Computed values

RPBE//r2SCAN+rVV10 gives the reaction Zr(acac)2* + F* + Hacac(g) → Zr(acac)3* + HF(g) at a top Zr atom (originally bonded to already come out onto the surface, 6.4 Å from its site, and has 6 F) on m-ZrO2(-111) fluorinated to 18.0 F per nm² (restructured surface, 1.33 nm² supercell) (remark: not checked against measurements; crowded by its periodic images; includes a rearrangement of the surface; the surface has many rebuilt forms, and lower ones may exist; the surface is metastable, as it has a lower form) a reaction energy of ligand uptake of 1.83 eV. HSE06-D3(BJ)//r2SCAN+rVV10 predicts that the reaction Ti(acac)3* + F* + Hacac(g) → Ti(acac)4* + HF(g) at a top Ti atom (originally bonded to 4 O and 2 F) on fluorinated anatase TiO2(101), with 10.3 F per nm² (1.16 nm² cell) (remark: not checked against measurements; a state may be metastable; crowded by its periodic images) has a reaction energy of ligand uptake of 0.66 eV. HSE06-D3(BJ)//r2SCAN+rVV10 predicts that the reaction Hf* + N2H4(g) → Hf(N2H4)* at a top Hf atom (originally bonded to 4 O and 3 Cl) on chlorinated monoclinic HfO2(-111), with 9.2 Cl per nm² (1.31 nm² cell) (remark: not checked against measurements; includes the strain of a crowded layer; may include a rearrangement of the surface) has a reaction energy of ligand uptake of -1.72 eV. r2SCAN+rVV10 gives the reaction Al* + F* + SiH4(g) → AlH* + SiH3F(g) at a top Al atom (originally bonded to 2 O and 2 F) on amorphous Al2O3 with 7.2 F/nm² (1.11 nm² surface cell) (remark: not checked against measurements; one patch of a glass that a learned potential made; the surface is metastable, as it has a lower form) a reaction energy of ligand uptake of 0.66 eV. rev-vdW-DF2//r2SCAN+rVV10 gives the reaction Mg(NH3)* + NH3(g) → Mg(NH3)2* at a top Mg atom (originally bonded to 5 Cl) on (10-14) facet of MgCl2 (1.56 nm² surface cell) (remark: not checked against measurements; a state may be metastable) a reaction energy of ligand uptake of -0.66 eV. rev-vdW-DF2//r2SCAN+rVV10 predicts that the reaction GaCl2* + F* + HCl(g) → GaCl3* + HF(g) at a top Ga atom (originally bonded to 3 F and 2 O) on β-Ga2O3(010) slab with a fluorinated surface holding 11.6 F per nm² (1.37 nm² surface cell) (remark: not checked against measurements; a state may be metastable; the surface is metastable, as it has a lower form) has a reaction energy of ligand uptake of 0.31 eV. ωB97M-V//r2SCAN+rVV10 predicts that the reaction HfBr* + F* + SiBr4(g) → HfBr2* + SiFBr3(g) at a top Hf atom (originally bonded to 6 F) on HfF4 (amorphous) (1.39 nm² surface cell) (remark: not checked against measurements; one site of one small amorphous model) has a reaction energy of ligand uptake of -0.29 eV. RPBE//r2SCAN+rVV10 predicts that the reaction Al* + NH3(g) → Al(NH3)* at a top Al atom (originally bonded to 4 F and 2 O) on AlOF (amorphous) (restructured surface, 1.39 nm² supercell) (remark: not checked against measurements; a state may be metastable; one site of one small amorphous model) has a reaction energy of ligand uptake of -0.51 eV. ωB97M-V//r2SCAN+rVV10 gives the reaction In(dmae)* + Hdmae(g) → In(dmae)2* + H* (on O) (dmae = 2-dimethylaminoethoxide) at a top In atom (originally bonded to 5 O) on bare bixbyite In2O3(111) (1.78 nm² cell) (remark: not checked against measurements; a state may be metastable) a reaction energy of ligand uptake of -1.00 eV. HSE06-D3(BJ)//r2SCAN+rVV10 predicts that the reaction Cu(CO)* + CO(g) → Cu(CO)2* at a top Cu atom (originally bonded to 3 I) on (110) facet of CuI (1.52 nm² surface cell) (remark: not checked against measurements; a state may be metastable; includes a rearrangement of the surface) has a reaction energy of ligand uptake of 0.32 eV. ωB97M-V//r2SCAN+rVV10 gives the reaction Li* + NMe3(g) → Li(NMe3)* at a top Li atom (originally bonded to 5 F) on (100) facet of LiF (1.18 nm² surface cell) (remark: not checked against measurements) a reaction energy of ligand uptake of -0.58 eV. r2SCAN+rVV10 predicts that the reaction Co(acac)* + Hacac(g) → Co(acac)2* + 0.5 H2(g) at the added Co atom (originally bonded to 3 Co) on Co(0001) with an adatom (1.31 nm² surface cell) (remark: not checked against measurements; a state may be metastable; crowded by its periodic images) has a reaction energy of ligand uptake of -1.94 eV. rev-vdW-DF2//r2SCAN+rVV10 predicts that the reaction Sr(acac)* + F* + Hacac(g) → Sr(acac)2* + HF(g) at a top Sr atom (originally bonded to 7 F) on (111) facet of SrF2 (1.29 nm² surface cell) (remark: not checked against measurements; crowded by its periodic images) has a reaction energy of ligand uptake of 0.38 eV. rev-vdW-DF2//r2SCAN+rVV10 predicts that the reaction Mo(CO)3* + CO(g) → Mo(CO)4* at the added Mo atom (originally bonded to 4 Mo) on Mo(110) with an adatom (1.75 nm² surface cell) (remark: not checked against measurements; a state may be metastable; a structure isn't fully relaxed) has a reaction energy of ligand uptake of -1.50 eV. rev-vdW-DF2//r2SCAN+rVV10 gives the reaction Cu* + Hhfac(g) → Cu(hfac)* + 0.5 H2(g) at the added Cu atom (originally bonded to 3 Cu) on Cu(111) with an adatom (1.37 nm² surface cell) (remark: not checked against measurements) a reaction energy of ligand uptake of -0.94 eV. ωB97M-V//r2SCAN+rVV10 predicts that the reaction ZrBr* + F* + HBr(g) → ZrBr2* + HF(g) at a top Zr atom (originally bonded to 6 F) on β-ZrF4(-111) surface (1.80 nm² surface cell) (remark: not checked against measurements; a state may be metastable) has a reaction energy of ligand uptake of 0.60 eV.